First-principles data

## tetragonal PdIr2Si2 in P4/mbm, V_Pd⁰ center, supercell size: 40 atoms, reference: pure elements
PBEsol results
ΔEf: 0.92 eV

## rhombohedral Sc2SbSe(11-20) surface in R-3m, 9.9-Å-thick slab
LDA results
remark: doubtful: it includes the strain energy of another functional's geometry
surface energy per unit area: 1.11 J m-2

## alpha-HgNa(001) surface, 5.1-Å-thick slab
PBEsol results
electronic density of states near the Fermi level (within about 0.2 eV): 0.391 states/eV per atom

## Pb2SnSeTe2 in P3m1, (11-20) surface, 11.1 Å film
optB86b-vdW results
remark: doubtful: it includes the strain energy of another functional's geometry
surface energy per unit area: 0.52 J m-2